Simulation summary

Br₄In₂Zn in P2₁, #4
functional: r2SCAN+rVV10
shear modulus: 5 GPa
Young's modulus: 15 GPa

LuNSZr in R3m, #160
functional: PBE
shear modulus: 103 GPa
Young's modulus: 252 GPa

Mo₂N₂Ti in P3̄m1, #164, no spin
functional: r2SCAN
shear modulus: 140 GPa
Young's modulus: 365 GPa

L21 Cu₂GdIn
functional: r2SCAN
shear modulus: 39 GPa
Young's modulus: 103 GPa

InNi₂Zr₂ in P4/mbm, #127
functional: r2SCAN
shear modulus: 64 GPa
Young's modulus: 166 GPa

B₂Ho in P6/mmm, #191
functional: PBE
shear modulus: 158 GPa
Young's modulus: 361 GPa

rhombohedral BaTiO3 in R3m
functional: r2SCAN
shear modulus: 52 GPa
Young's modulus: 135 GPa
experiment: BaTiO3 (P4mm): shear modulus 37 GPa (298 K), Young's modulus 110 GPa (298 K, poled ceramic)

In6TeO12 in R-3
functional: r2SCAN
shear modulus: 66 GPa
Young's modulus: 175 GPa

VReCo2Si2 in Imm2
functional: r2SCAN
shear modulus: 173.5 GPa
Young's modulus: 433 GPa

Be₂C₂Mo in P3̄m1, #164
functional: PBE
shear modulus: 213 GPa
Young's modulus: 501 GPa

GeScY in I4/mmm, #139
functional: r2SCAN
shear modulus: 54 GPa
Young's modulus: 132 GPa

GdNiZnGa3 in Pmma
functional: r2SCAN+rVV10
shear modulus: 61 GPa
Young's modulus: 153 GPa